Simulation summary

non-polar orthorhombic (Pbcn) HfO2 with Sc on 6.25% of the cation sites and Nb on 6.25% of the cation sites, stress-free, one quasi-random Hf28Sc2Nb2O64 cell by PBEsol (remark: not checked against measurements) → relative energy with respect to the ferroelectric Pca2_1 phase 53.6 meV per formula unit
the gas-phase ligand exchange HfF4 + Al(C2H5)3 → Hf(C2H5)F3 + Al(C2H5)2F by transition-state theory with Eckart tunneling on PW6B95-D3(BJ)//ωB97X-D3(BJ) (remark: not checked against measurements; one step's saddle wasn't found in DFT; overstated, as the saddle lies below the reactants; the pair may be trapped as a complex) → log10 k at 100 °C (high-pressure limit, k in cm³ molecule⁻¹ s⁻¹) -9.8, log10 k at 200 °C (high-pressure limit, k in cm³ molecule⁻¹ s⁻¹) -9.8, log10 k at 300 °C (high-pressure limit, k in cm³ molecule⁻¹ s⁻¹) -10.2, log10 k at 400 °C (high-pressure limit, k in cm³ molecule⁻¹ s⁻¹) -10.7
the aqueous cleavage of the In-O bond of In(OH)2(H2O)-OSn(OH)3 (a cluster model of an oxide of In, Ga, Zn or Sn, such as IGZO or ITO) by H2O2 (keeping its O-O bond), 3 further explicit waters, etchant at 1 mol/L, a path on which the metal first binds the new group by LC-ωPBE-D3(BJ)/SMD//B3LYP-D4 (remark: this method missed its lab check; the metal has fewer neighbors than in many solids, so may react far more easily than its film; the metal may hold too few waters; ωB97M-V's barriers on metals are below measured ones; forms with a further bridge, which can be much lower, were left out) → maximum Gibbs energy rise from the reactants or any minimum to a later transition state at 25 °C 39.5 kJ mol⁻¹, log10 of the Eyring rate constant per bond (s⁻¹) at 25 °C and 1 M etchant 5.9
CuAu-I Ga$_{0.5}$Al$_{0.5}$As, Mo$_{\mathrm{i}}$ defect, ordered phase of the alloy by DD-RSH-CAM (remark: a lower state may be missing; less sure for a partly filled d or f shell; this method missed its lab check) → (2+/+) defect level above the top of the valence band 0.48 eV, (2+/+) defect level below the bottom of the conduction band 1.55 eV, (+/0) defect level above the top of the valence band 0.98 eV, donor ionization energy (+/0) 1.05 eV
5-atom Ni cluster on the Ta(110) surface, minimum-energy configuration found, non-reacted with the surface by RPBE (remark: the same calculation in r2SCAN+rVV10 missed its lab check) → binding energy per atom relative to isolated adatoms (positive = bound) 0.04 eV, ΔE for detaching one adatom to infinite separation on the surface 0.05 eV, excess energy per atom relative to the bulk metal -0.45 eV, binding energy per atom relative to free atoms (positive = bound) 4.58 eV, fragmentation energy into adsorbed clusters of 3 and 2 atoms 0.10 eV
elementary step SiHCl$_{2}$* + * → SiCl$_{2}$* + H* on tetragonal MoSi$_{2}$(112) with Si termination by rev-vdW-DF2 → Si-H separation at the saddle point for the dissociating bond 1.67 Å, ν‡ (magnitude of the imaginary frequency, fixed slab) 49 cm^-1, transition-state net Bader charge of the adsorbate -0.37 e, ZPVE correction to the forward barrier height -0.06 eV
clean Cu(111) vs. SiOCH modelled as methylated a-SiO$_{2}$ with 2.8 Si-CH$_{3}$/nm² and 1.4 OH/nm², initial uptake of bis(ethylcyclopentadienyl)ruthenium after the inhibitor 1,3-dimethylimidazol-2-ylidene (100 Pa; a layer with a one-molecule gap in each cell wherever it stays), precursor gas at 10 Pa by transition-state theory on r2SCAN+rVV10 (no better than guessing on published processes) (remark: this method missed its lab check on sticking probabilities; first steps on ideal surfaces, not a film's selectivity; one patch of a glass that a learned potential made; the slab may have a lower form; this approach missed its lab check on selectivity; uptake on Cu(111) is rough; uptake on SiOCH may be too high) → log10[uptake rate on Cu(111) / uptake rate on SiOCH] at 250 °C 7.4, log10[uptake rate on Cu(111) / uptake rate on SiOCH] at 350 °C 5.5
Ru(10-10) slab with a single Mo-for-Ru substitution at 3.0 Å depth by r2SCAN+rVV10 on rescaled rev-vdW-DF2 geometries (remark: the same calculation in rev-vdW-DF2 missed its lab check on pure metals) → substitution energy of Mo for Ru relative to bulk Mo and bulk Ru -0.46 eV, ΔE$_{seg}$ (this site minus the equivalent site at 4.6 Å depth) -0.21 eV
amorphous InGaZnO4, O atom (bonded to 1 In and 2 Ga; to 1 In, 2 Ga and 1 Zn without the defect; 2.49 Å from the defect) at an O vacancy holding one H (charge +1; as H on metal; the missing O was bonded to 2 In, 1 Ga and 1 Zn; nearest metals Ga at 1.7 Å, In at 2.4 Å, Zn at 2.6 Å, In at 2.8 Å and Zn at 3.2 Å) by r2SCAN (remark: such values missed their lab check; a learned potential made the glass) → nuclear quadrupole coupling constant C_Q of ¹⁷O 5.18 MHz, EFG asymmetry parameter η 0.20
uncovered (110) face of tungsten, surface W atom (bonded to H and 10 W, and to C of the adsorbate; level with the adsorbate-free surface's top heavy atom; one of 3 alike) beside reacted AlMe3 (split into CH3Al (on W) and 2 × CH3 (on W)), θ = 0.88 nm⁻² by PBEsol ΔSCF on r2SCAN+rVV10 geometries (remark: its lab check passed, but had no case like this; other products may be lower) → Fermi-referenced W 4f7/2 XPS binding energy calibrated to a single measured peak 31.24 eV, W 4f7/2 BE shift from the substrate signal -0.15 eV
acac-release step BH$_{2}$OC(CH$_{3}$)(CHC(CH$_{3}$)(O))* ⟶ acac* + BH$_{2}$* at the Rh(211) surface, acac: acetylacetonate by optB88-vdW//rev-vdW-DF2 (remark: the same calculation in rev-vdW-DF2 missed its lab check) → energy barrier for the surface reaction from the adsorbed initial state 0.96 eV, saddle-point energy with respect to the gaseous reactant -1.47 eV
O vacancy in the vicinity of the a-InGaZnO$_{4}$/a-SiO$_{2}$ interface, 1.6 Å into the amorphous SiO2 from interface 1, total charge +2, reaction: H in the O vacancy + H on a nearby anion → the vacancy + H2 by r2SCAN + transition-state theory with a kT/h prefactor (remark: one path at one site in one model; an end point may not be fully relaxed; may include a change elsewhere in the stack; more than one step, with one saddle converged; not checked against measurements) → common logarithm of the zero-point-corrected back-reaction rate in s⁻¹ at 125 °C 10.2, common logarithm of the zero-point-corrected back-reaction rate in s⁻¹ at 400 °C 11.5